formula & symmetry & system & theory & remark & theoretical band gap [eV] \\
\hline
VPd5As & P4/mmm & - & HSE12 & doubtful: the cell isn't fully relaxed & 0.00 \\
Sc$_{4}$CSeS$_{2}$ & #74 & Imma configuration, 46% heteroatomic pairs & HSE06 hybrid DFT & - & 0.00 \\
ZrPt$_{2}$S$_{3}$Se$_{3}$ & #156 & - & r2SCAN+D3(BJ) & - & 0.35 \\
In$_{4}$GeO$_{4}$ & #36 & - & HSE06 hybrid DFT & - & 1.58 \\
Ir$_{5}$Mn & #6 & at 4 gigapascals & r2SCAN meta-GGA & - & 0.00 \\
Sn$_{6}$SSe$_{4}$Te & #156 & - & HSE06 hybrid DFT & doubtful & 0.30 \\
CuBr$_{3}$ & #166 & - & B3LYP & - & 0.78 \\
In$_{6}$N$_{5}$As & #157 & -2.4% uniaxial deformation along [11$\bar{2}$0] & r2SCAN meta-GGA & - & 0.00 \\